PBEsol run on L21 MnFe2Si finished: incompressibility = 265 GPa
PBEsol run on molybdenum(IV) sulfide (MoS2), 2D form finished: VBM depth below vacuum = 5.97 eV
PBE run on cubic calcium hafnium oxide, at 2 GPa finished: volume per atom = 13.8 Å^3/atom
PBE run on ordered Si0.5Ge0.5 (P3m1, trigonal) (remark: doubtful: it includes the strain energy of another functional's geometry) finished: E_form = 0.05 eV per atom
PBEsol run on AuInSn (F-43m, cubic) finished: volume per atom = 24.0 Å^3/atom
MACE-MPA-0 (machine-learned potential) run on K3SbO4 (I-43m, cubic) finished: lowest zone-center optical phonon frequency (negative if imaginary) = -59.57 cm-1
PBEsol run on ordered Mg0.5Zn0.5SiN2 (Pc, monoclinic), at 10 GPa finished: volume per atom = 10.0 Å^3/atom
PET-OMat-S (machine-learned potential) run on ordered PbS0.25Se0.25Te0.5 (Fmmm, orthorhombic) finished: incompressibility = 43 GPa